{"compound": "amorphous SiO2 between Mo(110) electrodes with 1.8 more O per nm²", "system": "model's 3 Mo atoms bonded to ten Mo and one Si in the electrode in a stack", "method": "PBEsol on r²SCAN geometries", "remark": "atoms' shifts narrowly missed their lab check; one small model of the interface; the stack has a lower, rebuilt form", "mean ΔE_B(Mo 3d) (initial state, relative to the electrode-interior mean) [eV]": -0.28, "minimum initial-state Mo 3d core-level shift relative to the mean line inside the electrode [eV]": -0.37, "maximum initial-state Mo 3d core-level shift relative to the mean line inside the electrode [eV]": -0.20}
{"compound": "B replacing one Si atom at a depth of 3.1 Å in Ni-terminated δ-Ni2Si(100)", "system": "indices refer to a cell with b < a < c", "method": "BEEF-vdW on rescaled rev-vdW-DF2 geometries", "remark": "the same calculation in rev-vdW-DF2 missed its lab check on pure metals", "E_seg (vs. equivalent site 3.5 Å deep, negative when this site is preferred) [eV]": 0.10}
{"compound": "AlCl3/α-Al2O3(0001), hydroxylated (terminal OH: 5.1 nm⁻², bridging OH: 5.1 nm⁻²)", "system": "0.73 intact molecules per nm²", "method": "r²SCAN+rVV10", "remark": "a bond of the surface opens", "q_ads (Bader, net) [e]": 0.03, "adsorption-induced vacuum level shift [eV]": -0.73}
{"compound": "α-AlF3(01-12) with one added AlF3 unit", "system": "reaction AlH2* + F* + SiH4(g) → AlH3* + SiH3F(g) at the added Al atom (originally bonded to 5 F), 1.92 nm² cell", "method": "rev-vdW-DF2//r²SCAN+rVV10", "remark": "not checked against measurements; a state may be metastable", "reaction energy for uptake of the ligand [eV]": 1.10}
{"compound": "the gas-phase dissociation AlH2(OSiMe3) → AlH(OSiMe3) + H", "method": "r²SCAN-D4//ωB97X-D3(BJ)", "remark": "not checked against measurements", "energy required to break the bond at T = 0 K [eV]": 3.39}
{"compound": "wurtzite GaN alloyed with B at 8.33% of the cation sites", "system": "(0001) film, +3% biaxial strain, one Ga44B4N48 SQS", "method": "r2SCAN meta-GGA", "remark": "not checked against measurements", "longitudinal wave velocity along the c axis at constant electric displacement [km s⁻¹]": 8.00}
{"compound": "zinc-blende GaSb", "space_group": "F-43m", "system": "Ge on Sb's site, in the growth that favours it most, with chemical potentials relative to the elements of 0 eV for Ge and -0.42 eV for Sb", "method": "r²SCAN+rVV10 with HSE06 band edges + a hydrogenic model with r²SCAN's band mass", "remark": "an unsure finite-size correction; not checked against measurements", "ΔE_f(q = 0) with the Fermi energy at the VBM [eV]": 0.35}
{"compound": "amorphous InGaZnO4", "system": "Ga atom (bonded to 4 O; 3.92 Å from the defect) at an O vacancy holding one H (charge -1; as H on metal; the missing O was bonded to 2 In and 2 Zn; nearest metals In at 2.0 Å, Zn at 2.0 Å, In at 2.5 Å, Zn at 2.8 Å and Ga at 3.6 Å)", "method": "HSE06 on r²SCAN geometries", "remark": "such values missed their lab check; a learned potential made the glass; it may ionize in a larger cell; metals trap two of the electrons, and in HSE06 such forms are almost never as stable as charge +1", "⁷¹Ga C_Q [MHz]": 10.5}